Simulation summary

Compound  Space group  Case  Theory  Remark  Result
BeCdGe2P4  #82  vacant Be site  HSE06 hybrid DFT  further charges may be stable  transition level above valence band (0/-2) 0.74 eV; transition level below conduction band (0/-2) 0.98 eV
Ba3In2O6  #139  vacancy-mediated Ba self-diffusion, ion charge: 2, path: the easiest that leads in all three directions  r²SCAN on a learned potential's paths  -  migration barrier in all three directions 3.61 eV
Ba3InGaSn2 (011)  #44  Ba-terminated, with Ba and Sn beneath and, on the other side, Ba-terminated, with Sn and In beneath  r2SCAN meta-GGA  -  mean surface energy 0.72 J/m²; mean tensile surface stress averaged over directions 0.3 N/m
LiSrP3O9  P-1  (001) surface, ending in O over O and Sr  r2SCAN meta-GGA  -  filled surface states above valence top 0.81 eV; tensile surface stress averaged over directions 0.5 N/m
Cu2CdSnTe3S (110)  #8  terminated by a half layer of Cd, with Te beneath, from the bulk band edges  r²SCAN+rVV10  -  electron affinity 4.61 eV
Ba3V0.7Nb1.3O8  #166  statistically disordered mixed crystal  r2SCAN meta-GGA  -  energy of formation -3.15 eV per atom
SrZnNi(PO4)2 (010)  #2  Zn-terminated, with O, O, O, P and O beneath, from the bulk band edges  r²SCAN+U  -  ionization potential 7.21 eV
In2GeS4  C2/m  (100) surface, ending in half a plane of Ge over S, from the bulk band edges  r2SCAN meta-GGA  -  ionization potential 5.10 eV
Gd2Ni2In (110)  #65  terminated by a half layer of In, with Ni beneath  r2SCAN meta-GGA  -  outer atoms move out from slab middle (In) -0.08 Å
Rb3Tl2I5  #12  Tb-on-Tl substitution, Δμ at the growth limit of lowest defect ΔHf  r²SCAN+rVV10 with HSE06 band edges  further charges may be stable  formation energy with Fermi level in mid gap 0.62 eV
cubic zirconium tungstate  #198  Er-on-Zr substitution, Δμ at the growth limit of lowest defect ΔHf  r²SCAN with HSE06 band edges  -  formation energy with Fermi level in mid gap 0.68 eV
C8H7NdO9 (010)  #2  Nd-terminated, with HO3 beneath, from the bulk band edges  HSE06 hybrid DFT  4f levels left out  electron affinity 0.78 eV